First-principles data

r2SCAN predicts that orthorhombic erbium monosilicide (Pnma) has a mean Bader effective charge QB of Er of 1.41 e and a mean Bader effective charge QB of Si of -1.41 e. r2SCAN gives monoclinic HfTiIr2As2 (Pm) a mean Bader effective charge QB of Hf of 1.79 e, a mean Bader effective charge QB of Ti of 1.54 e, a mean Bader effective charge QB of Ir of -1.31 e and a mean Bader effective charge QB of As of -0.36 e. r2SCAN predicts that tetragonal ZrPtGa5 (P4/mmm) has a mean Bader effective charge QB of Zr of 1.36 e, a mean Bader effective charge QB of Pt of -1.40 e and a mean Bader effective charge QB of Ga of 0.01 e. r2SCAN+rVV10 gives triclinic C20H28Cu3N4O16 (P-1) a mean Bader effective charge QB of N of -1.23 e, a mean Bader effective charge QB of H of 0.28 e, a mean Bader effective charge QB of Cu of 1.22 e, a mean Bader effective charge QB of C of 0.65 e and a mean Bader effective charge QB of O of -1.23 e. r2SCAN+rVV10 gives monoclinic CsBiCuBr5 (C2/c) a mean Bader effective charge QB of Cs of 0.85 e, a mean Bader effective charge QB of Bi of 1.48 e, a mean Bader effective charge QB of Cu of 0.58 e and a mean Bader effective charge QB of Br of -0.58 e. r2SCAN+rVV10 predicts that tetragonal SrSnBi2 (P4/mmm) has a mean Bader effective charge QB of Sr of 1.33 e, a mean Bader effective charge QB of Sn of -0.24 e and a mean Bader effective charge QB of Bi of -0.54 e. r2SCAN predicts that orthorhombic Co2In2Ga (Immm) has a mean Bader effective charge QB of Co of -0.41 e, a mean Bader effective charge QB of In of 0.39 e and a mean Bader effective charge QB of Ga of 0.03 e. r2SCAN predicts that orthorhombic YCo2SiC (Cmcm) has a mean Bader effective charge QB of Y of 1.81 e, a mean Bader effective charge QB of Co of -0.22 e, a mean Bader effective charge QB of Si of -0.11 e and a mean Bader effective charge QB of C of -1.26 e. r2SCAN gives HoAuPb (F-43m) a mean Bader effective charge QB of Ho of 1.68 e, a mean Bader effective charge QB of Au of -1.40 e and a mean Bader effective charge QB of Pb of -0.28 e. r2SCAN gives Na2AcOsO6 (P21/c) a mean Bader effective charge QB of Na of 0.88 e, a mean Bader effective charge QB of Ac of 2.31 e, a mean Bader effective charge QB of Os of 2.81 e and a mean Bader effective charge QB of O of -1.15 e. r2SCAN gives olivine-type lithium magnesium orthophosphate a mean Bader effective charge QB of Li of 0.91 e, a mean Bader effective charge QB of Mg of 1.78 e, a mean Bader effective charge QB of P of 3.87 e and a mean Bader effective charge QB of O of -1.64 e. r2SCAN gives orthorhombic HoCoGa (Pnma) a mean Bader effective charge QB of Ho of 1.44 e, a mean Bader effective charge QB of Co of -0.75 e and a mean Bader effective charge QB of Ga of -0.69 e. r2SCAN+rVV10 predicts that orthorhombic SrRhSb2 (Cmcm) has a mean Bader effective charge QB of Sr of 1.42 e, a mean Bader effective charge QB of Rh of -0.84 e and a mean Bader effective charge QB of Sb of -0.29 e. r2SCAN+rVV10 gives monoclinic Ba6Te5S (C2/m) a mean Bader effective charge QB of Ba of 1.42 e, a mean Bader effective charge QB of Te of -1.41 e and a mean Bader effective charge QB of S of -1.49 e. r2SCAN gives tetragonal Sr2AgZn4In3 (P-4m2) a mean Bader effective charge QB of Sr of 1.39 e, a mean Bader effective charge QB of Ag of -0.52 e, a mean Bader effective charge QB of Zn of -0.27 e and a mean Bader effective charge QB of In of -0.39 e. r2SCAN predicts that orthorhombic Ta6Ru5Pt (Immm) has a mean Bader effective charge QB of Ta of 1.19 e, a mean Bader effective charge QB of Ru of -1.13 e and a mean Bader effective charge QB of Pt of -1.51 e.